* non-crystalline In–Ga–Zn oxide with [In]:[Ga]:[Zn] = 2:3:1, O atom (bonded to 2 In and 1 Ga; 2.82 Å from the defect) at interstitial H (charge -1; as a hydroxyl; nearest metals Ga at 2.3 Å, In at 2.8 Å, In at 2.8 Å, In at 2.9 Å and Ga at 2.9 Å): LAK on r2SCAN geometries (remark: such values missed their lab check; a learned potential made the glass; metals trap two of the electrons, and in HSE06 such forms are almost never as stable as charge +1; includes a lasting rearrangement of the glass) ¹⁷O quadrupole coupling constant (C_Q) 3.85 MHz
* the reaction MoCp2Cl2* → Mo(cyclo[CCHCHCHCH])CpCl2* + H* on Mo(110) precovered with 11.4 O per nm², 1.75 nm² cell: rev-vdW-DF2 (remark: this method missed its lab check on clean surfaces' barriers; the layer has a lower arrangement that the search missed; the layer rearranges into a higher form than its reference, and a lower one may exist; any barrier to entering the layer is left out) energy of the activated complex relative to the reactant in the gas phase -1.26 eV
* F-covered bixbyite In$_{2}$O$_{3}$(111) with 3.4 F atoms per nm², reaction In* + 3 F* + 3 H2O(g) → In vacancy + In(OH)3(g) + 3 HF(g) at a top In atom (originally bonded to 3 O and 3 F), lateral cell area of 1.78 nm²: rev-vdW-DF2//r2SCAN+rVV10 (remark: r2SCAN+rVV10 missed its lab check on which materials etch) net reaction energy per atom removed 6.32 eV
* hydroxylated m-HfO$_{2}$(001) with 7.6 bridging OH per nm², reaction O-H* + O-Ta(NtBu)(NEt2)2* → (O)2Ta(NtBu)(NEt2)* + HNEt2 (later ligand exchange; following O-H* + Ta(NtBu)(NEt2)3 → O-Ta(NtBu)(NEt2)2* + HNEt2; the grafted Ta is bonded to two O and one OH of the surface), periodic cell with a 1.06 nm² cross section: transition-state theory on RPBE//r2SCAN+rVV10 (remark: r2SCAN+rVV10 missed its lab check on barriers) log10 of the barrier-crossing rate constant (k in s⁻¹) at 100 °C 6.8, log10 of the barrier-crossing rate constant (k in s⁻¹) at 200 °C 8.1, log10 of the barrier-crossing rate constant (k in s⁻¹) at 300 °C 8.9, log10 of the barrier-crossing rate constant (k in s⁻¹) at 400 °C 9.5
* reaction Rh(EtCp)(chd)* → Rh(cyclo[C(CHCH3)CHCHCHCH])(chd)* + H* on Rh(111) precovered with 1.3 (EtCp) per nm², 1.57 nm² cell, chd: 1,3-cyclohexadiene: RPBE//rev-vdW-DF2 (remark: the reactant is unbound in this method, so this means little) activation energy (E$_{a}$) relative to the adsorbed reactant state 0.71 eV
* zinc-blende ZnSe (F-43m), Al on Zn's site, charge +1, atom: Se with 1 Al at 2.41 Å and 3 Zn at 2.51 Å, 2.4 Å from the defect: PBEsol ΔSCF on r2SCAN geometries (remark: such values missed their lab check, which had only other elements) Se 3d core-level shift relative to the perfect crystal 0.63 eV
* Au(111) (clean surface), Si atom (in C3H9Si; bonded to 3 C, and to Au of the surface) of the adsorbed product of the step SiMe3(NMe2) → SiMe3* + NMe2*, adsorbate coverage of 0.86 per nm²: PBEsol ΔSCF on r2SCAN+rVV10 geometries (remark: its lab check passed, but had no case like this; the real surface's full reconstruction is left out; the product may have lower forms) Si 2p3/2 binding energy (referenced to the Fermi level, calibrated to one measured line) 99.45 eV
* α-cristobalite SiO$_{2}$(101) slab with 4.9 single Si–OH groups per square nanometer of surface, reaction O-GaEt2* + H2 → O-GaHEt* + C2H6 (co-reactant's ligand exchange; following O-H* + GaEt3 → O-GaEt2* + C2H6; the grafted Ga is bonded to one O and one OH of the surface), periodic cell with a 1.63 nm² cross section: r2SCAN+rVV10 saddle-point distance R(H···C) of the bond formed in the reaction 1.54 Å, saddle-point distance R(Ga···H) of the bond formed in the reaction 1.77 Å, H-H distance at the transition state (a bond that the reaction breaks) 1.07 Å, TS bond length of the scissile Ga-C bond 2.18 Å, lower bound on the imaginary frequency of the transition state 1394 cm^-1